Computed values

Formula & Space group & System & Theory & Remark & Result \\
\hline
Sr3Hf3HO8 & I4/mcm & middle pair & HSE06 & doubtful & total spin moment m$_s$ of the cell 0.500 Bohr magnetons; maximum spin magnetic moment on a single atom 0.041 Bohr magnetons \\
trigonal BaSi$_2$ & P$\bar{3}$m1 & neutral $\mathrm{V_{Ba}}$ center, Ba-rich case, periodic cell with 27 atoms & HSE06 & doubtful: it includes the strain energy of another functional's geometry & formation enthalpy 2.67 eV \\
Al1 As3 Ga5 Sb3 & P3m1 & neutral $\mathrm{Al_{Sb}}$ center (next to 1 Al and 3 Ga), periodic cell with 48 atoms & PBEsol+D3 & - & theoretical energy gap between occupied and unoccupied states 0.000 eV \\
In2 Pd1 Zr1 & - & slab model of the (001) surface, ~10 Å thick, indexed on the ordered crystal's axes & PBEsol & - & electron work function 4.13 eV \\
Mo4 Se10 Ta1 & P1 & $\mathrm{Sb_{Mo}}$ center (site 3 of 4), substituted fraction x = 1/8 & HSE06+D3(BJ) & - & average DOS within approximately ±0.4 eV of the Fermi level 0.142 states/eV per atom \\
Cu2 Ge1 S3 & Imm2 & $\mathrm{I_{S}}$ center (next to 2 Cu and 2 Ge), substituted fraction x = 1/15 & HSE06 & - & average DOS within approximately ±0.4 eV of the Fermi level 0.090 states/eV per atom \\
Al1 Ga1 P1 Zr6 & P$\bar{6}$ & - & optB88-vdW & - & average DOS within approximately ±0.4 eV of the Fermi level 0.976 states/eV per atom \\
Mn2PAs & Pmn21 & - & PBEsol+DMFT & - & long-time d-shell moment in the paramagnet (maximum over sites) 1.283 Bohr magnetons; maximum instantaneous local moment of a d shell 2.236 Bohr magnetons \\
Pd2 Sn3 Y3 & P$\bar{6}$2m & - & HSE06 & doubtful: it includes the strain energy of another functional's geometry & E$_{form}$ -0.97 eV/atom \\
NiCuZnAl & P4mm & (110) surface, 8.2 Å film & HISS & doubtful: it includes the strain energy of another functional's geometry & surface energy 1.54 J/m² \\
Al4 Pt2 Ta1 Ti1 & Pmm2 & neutral $\mathrm{V_{Al}}$ center (site 2 of 4), periodic cell with 32 atoms & HSE06 & - & average DOS within approximately ±0.4 eV of the Fermi level 0.482 states/eV per atom \\
As1 Cd3 I3 & Pm & neutral $\mathrm{V_{As}}$ center, periodic cell with 28 atoms & r2SCAN & - & total spin moment m$_s$ of the cell 1 Bohr magnetons; maximum spin magnetic moment on a single atom 0.091 Bohr magnetons \\
cubic perovskite BaFeO$_3$ & - & $\mathrm{Cs_{Ba}}$ center, substituted fraction x = 1/8 & r2SCAN & doubtful & average DOS within approximately ±0.4 eV of the Fermi level 0.209 states/eV per atom; spin polarisation in the vicinity of the Fermi level 18.66 % \\
Mg1 O2 & Pa$\bar{3}$ & $\mathrm{Pd_{Mg}}$ center, substituted fraction x = 1/16 & MACE-MPA-0 (machine-learned potential) & - & substitution energy 4.33 eV \\
Ac2 Co1 O6 Sn1 & C2/m & $\mathrm{Cu_{Co}}$ center, substituted fraction x = 1/4 & r2SCAN+rVV10 & not the ground state & total spin moment m$_s$ of the cell 10 Bohr magnetons; maximum spin magnetic moment on a single atom 2.630 Bohr magnetons \\
Ta2Cr & I4/mmm & (001) surface, 4.8 Å film & HSE06 & - & average DOS within approximately ±0.2 eV of the Fermi level 0.539 states/eV per atom \\